DFT results

Formula & Symmetry & Case & Method & Remark & Result & lab value \\
\hline
Zn$_7$Ag & P-6m2, #187 & - & PET-OMAD-S (machine-learned potential) & - & θ$_D$ from the mean sound velocity 298.1 K & - \\
BC8 Si & - & (110) surface plane, 4.7 Å film, hydrogen-capped & rSCAN & - & calculated minimum vertical band gap 2.413 eV & bulk Si (BC8, Ia-3): band gap = 0.03 eV (direct) \\
Bi$_3$V$_3$N$_8$ & Pm, #6 & neutral Bi vacancy ($\mathrm{Vac_{Bi}}$) (site 3 of 3), 28-atom cell, from the pure elements & LDA & doubtful: it includes the strain energy of another functional's geometry & defect formation enthalpy ΔH$_f$ 4.40 eV & - \\
TaNbMoWAs$_8$ & Cm, #8 & - & SCAN & doubtful: it includes the strain energy of another functional's geometry & formation energy from the elements -0.35 eV/atom & - \\
BaSrBi & I4/mmm, #139 & (100) surface plane, 10.2 Å film & PBEsol & - & mean distance to the closest neighbouring atom 3.424 Å; separation of the film's two opposite outermost atomic planes 9.409 Å; minimum interatomic distance 3.222 Å & - \\
Li$_2$AgAlN$_2$ & Pmn2$_1$, #31 & - & HSE06@PBE & - & calculated minimum vertical band gap 1.485 eV & - \\
Cd4Se3S & P-43m & - & PBEsol & - & B$_0$ 54 GPa & - \\
GaScN$_2$ & P-4m2, #115 & neutral Ga vacancy ($\mathrm{V_{Ga}}$), 32-atom cell & r²SCAN & - & total spin moment per cell 3 μB; highest spin magnetic moment among all atomic sites 0.468 μB & - \\
CdSb & Pbca, #61 & (010) surface plane, 8.4 Å film & PBE & - & electron affinity χ 3.84 eV & - \\
K$_2$HgAs & P6$_3$/mmc, #194 & (10-10) surface plane, 9.0 Å film & PBE & - & valence band maximum below the vacuum level 2.34 eV & - \\
Na$_3$LiH$_8$N$_4$ & C2, #5 & - & PBEsol & - & calculated density 1.373 g/cc; mean distance to the closest neighbouring atom 1.358 Å; a 7.767 Å; cell length b 10.35 Å; c 5.496 Å; β (conventional cell) 129.9 ° & - \\
Pb$_4$HfSnSb$_2$O$_{13}$ & Cm, #8 & - & mBJ & - & calculated band gap 2.44 eV & - \\